Simulation summary

PBEsol+D3(BJ) run on In5GaN6 in P3m1 (remark: doubtful: it includes the strain energy of another functional's geometry) finished: formation energy = -0.12 eV/atom
SevenNet-l3i5 (machine-learned potential) run on V2MnNi in P4/mmm finished: formation energy = -0.19 eV/atom
SevenNet-0 (machine-learned potential) run on ScAlO3 (scandium aluminate) in R-3, ordering with R3 symmetry, 64% of pairs unlike finished: formation energy = -3.27 eV/atom
PBE run on HfAuGe in I4/mmm (remark: doubtful: it includes the strain energy of another functional's geometry) finished: formation energy = -0.41 eV/atom